| Compound | Symmetry | System | Functional | Remark | Result |
|---|---|---|---|---|---|
| Hf3TiNb2CoSb2 | Amm2 | - | OFR2 | - | density of states N(E) averaged over approximately E$_{F}$ ± 0.4 eV 0.651 states/eV per atom; mixing energy relative to Hf$_{3}$Ti$_{3}$CoSb$_{2}$ and Hf$_{3}$Nb$_{3}$CoSb$_{2}$ in the P$\bar{6}$2m structure -3.887 meV per atom |
| NiAs-type titanium monosulfide | - | Ce atom occupying a Ti lattice site (Ce$_{Ti}$), site fraction 1/18 | DFT (r2SCAN) | - | density of states N(E) averaged over approximately E$_{F}$ ± 0.4 eV 0.805 states/eV per atom |
| OsPuB$_{2}$ | #62 | Ta atom occupying a Pu lattice site (Ta$_{Pu}$), site fraction 1/8 | DFT (r2SCAN) | - | density of states N(E) averaged over approximately E$_{F}$ ± 0.4 eV 0.520 states/eV per atom; DOS spin polarization near E$_{F}$ 62.62 %; total spin moment per cell 29.65 Bohr magnetons; largest atomic spin magnetic moment 4.560 Bohr magnetons |
| Sn$_{5}$Ge$_{3}$Si$_{4}$ | #6 | - | DFT (r2SCAN) | - | density of states N(E) averaged over approximately E$_{F}$ ± 0.4 eV 0.077 states/eV per atom |
| TiHfSi$_{2}$ | #5 | - | LAK | - | density of states N(E) averaged over approximately E$_{F}$ ± 0.4 eV 0.358 states/eV per atom |
| Bi$_{3}$Sn$_{3}$Cu$_{4}$Au$_{2}$ | #156 | - | SOGGA | - | density of states N(E) averaged over approximately E$_{F}$ ± 0.4 eV 0.417 states/eV per atom |
| Ru$_{3}$MoTi$_{4}$ | #123 | Hf atom occupying a Ti lattice site (Hf$_{Ti}$) (next to 8 Ru), site fraction 1/16 | r²SCAN+D3(BJ) | - | density of states N(E) averaged over approximately E$_{F}$ ± 0.4 eV 0.540 states/eV per atom |
| Hf4RhZn | P4/mmm | Ti substituting for Hf (13-fold site), 1 in 16 | DFT (r2SCAN) | - | density of states N(E) averaged over approximately E$_{F}$ ± 0.4 eV 0.609 states/eV per atom |
| GaCoRuTa | #216 | neutral antisite Ru on the Co sublattice (Ru$_{Co}$), cell size N$_{atoms}$ = 32 | DFT (r2SCAN) | - | density of states N(E) averaged over approximately E$_{F}$ ± 0.4 eV 0.344 states/eV per atom; DOS spin polarization near E$_{F}$ 89.06 %; total spin moment per cell 7.022 Bohr magnetons; largest atomic spin magnetic moment 1.239 Bohr magnetons |
| La$_{4}$AsPSe$_{2}$ | #5 | - | AM05 | - | density of states N(E) averaged over approximately E$_{F}$ ± 0.4 eV 0.415 states/eV per atom |
| InZn$_{2}$Ca$_{2}$ | #127 | neutral O in an interstitial position (O$_{i}$), cell size N$_{atoms}$ = 30 | DFT (PBEsol) | - | density of states N(E) averaged over approximately E$_{F}$ ± 0.4 eV 0.543 states/eV per atom |
| NiFe$_{3}$ | #223 | Pt atom occupying a Ni lattice site (Pt$_{Ni}$), 12.5% Pt doping | DFT (PBEsol) | - | density of states N(E) averaged over approximately E$_{F}$ ± 0.4 eV 1.049 states/eV per atom; DOS spin polarization near E$_{F}$ -39.55 %; total spin moment per cell 65.43 Bohr magnetons; largest atomic spin magnetic moment 2.494 Bohr magnetons |
| VCoBa$_{2}$O$_{6}$ | #225 | - | DFT (PBEsol) | doubtful: the run may have ended in a false, metastable or unconverged electronic or spin state | density of states N(E) averaged over approximately E$_{F}$ ± 0.4 eV 0.457 states/eV per atom; DOS spin polarization near E$_{F}$ -38.44 %; modulus of rigidity (Hill average) 62.36 GPa; modulus of elasticity (Hill average) 150.9 GPa; elastic stiffness c11 119.6 GPa; elastic stiffness c12 70.43 GPa |
| ReW$_{3}$Se$_{7}$Te | #6 | - | rVV10 | - | density of states N(E) averaged over approximately E$_{F}$ ± 0.4 eV 0.231 states/eV per atom |
| FePt2Ni5 | Cmmm | neutral Ni vacancy (site 3 of 3), 32-atom cell | rev-vdW-DF2 | - | density of states N(E) averaged over approximately E$_{F}$ ± 0.4 eV 1.240 states/eV per atom; DOS spin polarization near E$_{F}$ -35.64 %; total spin moment per cell 25.51 Bohr magnetons; largest atomic spin magnetic moment 2.909 Bohr magnetons |
| Co$_{6}$HfGe$_{4}$Si$_{2}$ | #149 | Ga atom occupying a Ge lattice site (Ga$_{Ge}$) (site 1 of 3), site fraction 1/12 | r²SCAN+rVV10 | doubtful: the cells may differ in a second way, such as a distortion that only some of them made, so their differences needn't come from the stated change | density of states N(E) averaged over approximately E$_{F}$ ± 0.4 eV 0.518 states/eV per atom |
| AlMg$_{3}$Ba$_{2}$Ge$_{4}$ | #115 | As atom occupying a Ge lattice site (As$_{Ge}$) (site 1 of 3), 12.5% As doping | vdW-DF-C09 | - | density of states N(E) averaged over approximately E$_{F}$ ± 0.4 eV 0.210 states/eV per atom |
| RhV$_{7}$ | #229 | neutral antisite vanadium on the Rh sublattice, cell size N$_{atoms}$ = 32 | DFT (PBEsol) | - | density of states N(E) averaged over approximately E$_{F}$ ± 0.4 eV 1.295 states/eV per atom |
| ZnAg$_{2}$AsS$_{4}$ | #82 | neutral vacancy on the Zn sublattice (V$_{Zn}$), cell size N$_{atoms}$ = 32 | DFT (r2SCAN) | - | density of states N(E) averaged over approximately E$_{F}$ ± 0.4 eV 0.284 states/eV per atom |
| Al$_{4}$Pt$_{11}$Sn | #6 | short dopant–dopant distance | DFT (PBEsol) | - | density of states N(E) averaged over approximately E$_{F}$ ± 0.4 eV 0.254 states/eV per atom |
| Mo$_{5}$W$_{3}$N$_{4}$ | #25 | neutral vacancy on the W sublattice (V$_{W}$) (site 1 of 3), cell size N$_{atoms}$ = 24 | DFT (PBEsol) | - | density of states N(E) averaged over approximately E$_{F}$ ± 0.4 eV 0.538 states/eV per atom |
| CuAg$_{3}$Co$_{3}$Ir | #115 | - | DFT (PBEsol) | - | density of states N(E) averaged over approximately E$_{F}$ ± 0.4 eV 1.047 states/eV per atom; DOS spin polarization near E$_{F}$ -62.80 %; largest atomic spin magnetic moment 1.823 Bohr magnetons |
| Y2PTe | P63/mmc | - | DFT (r2SCAN) | - | density of states N(E) averaged over approximately E$_{F}$ ± 0.4 eV 0.373 states/eV per atom |
| PdRh$_{4}$Ti$_{5}$ | #123 | Sc atom occupying a Ti lattice site (Sc$_{Ti}$) (site 1 of 3), site fraction 1/20 | r²SCAN+D3(BJ) | - | density of states N(E) averaged over approximately E$_{F}$ ± 0.4 eV 1.058 states/eV per atom |